DFT results

- PH₂ on the θ-CuAl₂(101) surface terminated by Al and Cu: rev-vdW-DF2 d_min(P–Cu), adsorbate P to surface Cu 2.28 Å, d_min(P–Al), adsorbate P to surface Al 2.36 Å, r(P–H) within the adsorbate 1.42 Å